First-principles data

Formula & Space group & Case & Theory & Typical distance from S to the nearest S [Å] & Typical distance from S to the nearest Mo [Å] & Typical distance from Mo to the nearest Mo [Å] \\
\hline
cubic molybdenum & Im$\bar{3}$m & sulfur atoms randomly occupying molybdenum lattice sites, c = 3.0/100 per lattice site & DFT-PBEsol & 5.09 & 2.52 & 2.68 \\